Computed values

formula  space group  case  functional  remark  result
wurtzite AlN  P63mc  Cd on Al's site  r2SCAN  -  Bader charge on Cd for defect charge state q = -1 0.96 e
Ni(Me-amd)2 adsorbed on Ni/Si-terminated NiSi(111)  -  Me-amd: N,N'-dimethylacetamidinate  detailed balance with unit sticking on r2SCAN+rVV10//rev-vdW-DF2  the same calculation in rev-vdW-DF2 missed its lab check on binding energies  lg(k_des/s⁻¹) at T = 200 °C -33.3; lg(k_des/s⁻¹) at T = 300 °C -23.6; lg(k_des/s⁻¹) at T = 400 °C -16.9
surface reaction Ti(C2H5)(CH3)Cl2_ads + H_ads → Ti(CH3)Cl2_ads + C2H6_ads on Al-terminated Al3Ti(110)  -  -  harmonic transition-state theory on r2SCAN+rVV10//rev-vdW-DF2  the same calculation in rev-vdW-DF2 missed its lab check on barriers  log10 of the forward rate coefficient in s⁻¹ per surface site at 200 °C, for unit coverages of the reactants 4.1; log10 of the forward rate coefficient in s⁻¹ per surface site at 300 °C, for unit coverages of the reactants 5.8; log10 of the forward rate coefficient in s⁻¹ per surface site at 400 °C, for unit coverages of the reactants 7.0
aqueous [WF5(H2O)]  -  octahedral, doublet  ωB97M-V/SMD//B3LYP-D4 with 12 explicit outer waters  a species often fell apart among outer waters  net intrinsic atomic orbital charge of the outer-sphere water molecules 0.28 e
cubic BAs  -  substitutional molybdenum impurity at the boron site (Mo(B)), defect charge +1, spin moment 2 μB, phonon-electron scattering not included  r2SCAN + T-matrix and Boltzmann transport  this method missed its lab check on dopants that give free carriers; leaves out scattering by the defect's spin or reorientation  lattice thermal conductivity at 300 K for a defect concentration of 1 × 10¹⁷ cm⁻³ 1410 W/m·K; phononic thermal conductivity at 300 K with 1 × 10¹⁸ defects per cubic centimeter 1140 W/m·K; lattice thermal conductivity at 300 K for a defect concentration of 1 × 10¹⁹ cm⁻³ 462 W/m·K; κph (T = 300 K, N_def = 1 × 10²⁰ cm⁻³) 116 W/m·K
gaseous MnBr(CO)2  -  name: bromodicarbonylmanganese  ωB97M-V//ωB97X-D3(BJ)  -  ground-state multiplicity 5
bare molybdenum(110)  -  MoOCl4 adsorbed on a full inhibitor layer of (dimethylamino)trimethylsilane (bound by SiMe3(NMe2) → SiC5H14N* + ½ H2; 2.0 per nm²), slab cell with a surface area of 1.54 nm²  transition-state theory on rev-vdW-DF2//r2SCAN+rVV10  not checked against measurements; the inhibitors move aside, over an unknown barrier; with estimated vibrations  Arrhenius parameter Ea of molecular desorption at 400 °C 2.79 eV; log10[k_des,mol (s⁻¹)] at 250 °C -9.3; log10[k_des,mol (s⁻¹)] at 400 °C -3.3; log10[k_des,mol (s⁻¹)] at 550 °C 0.5
single Cr atom on free-standing ML 1T-ZrS2 with a top-bottom S vacancy pair at the shortest possible separation  -  -  RPBE on r2SCAN+rVV10 geometries  the same calculation in r2SCAN+rVV10 missed its lab check; the empty opening is metastable  Eb at the lowest-energy site, relative to the free atom (positive = bound) 2.25 eV; transition-state energy for penetration relative to the free atom -1.10 eV; energy at the most stable site relative to an adatom on the pristine sheet 0.23 eV; energy at the through-sheet saddle point with respect to an adatom on the defect-free sheet 1.37 eV
hydroxyl-covered monoclinic HfO2(-111) with OH densities of 2.3 nm⁻² (terminal) and 2.3 nm⁻² (bridging)  -  C atom (bonded to H, C and N; 2.6 Å above the adsorbate-free surface's top heavy atom) of intact adsorbed imidazole, adsorbate coverage of 0.76 per nm²  r2SCAN ΔSCF on r2SCAN+rVV10 geometries  its lab check passed, but had no case like this  C 1s binding energy (referenced to the vacuum level of the adsorbate-free surface, calibrated to one measured line) 291.66 eV
reaction star-C4* → CCC* + C* on Al/Co-terminated CoAl(110)  -  star-C4: three bare carbon atoms around a fourth  rev-vdW-DF2  -  transition-state C–C bond length for the bond being broken 2.01 Å; absolute value of the transition-state imaginary frequency, frozen slab 416 1/cm; net Bader charge on the adsorbate in the activated complex -2.83 e; zero-point energy contribution to the forward activation barrier -0.05 eV
the aqueous cleavage of the Si-N bond of SiF3-NHSiH3 (a cluster model of silicon nitride) by NH2OH (by its O)  -  3 further explicit waters, etchant at 1 mol/L, associative path  ωB97M-V/C-PCM//B3LYP-D4  this method missed its lab check; no saddle was found, so a constrained structure stands in for it  Gibbs free energy of the first transition state (Si-O bond formation) relative to the separated reactants at 25 °C 37.0 kJ mol⁻¹
formation of SiH2Cl* and an adsorbed chlorine atom from SiH2Cl2* on silicon-terminated C49-type TiSi2(021) (Miller indices for a < c < b)  -  -  harmonic transition-state theory on r2SCAN+rVV10//rev-vdW-DF2  the same calculation in rev-vdW-DF2 missed its lab check on barriers; DFT didn't follow the whole path  log10 kf(200 °C) in s⁻¹ 7.5; log10 kf(300 °C) in s⁻¹ 8.2; log10 kf(400 °C) in s⁻¹ 8.7; log10 of the reverse rate coefficient in s⁻¹ per surface site at 300 °C, for unit coverages of the reacting species -3.2; log10 of the reactive sticking probability at 300 °C -4.9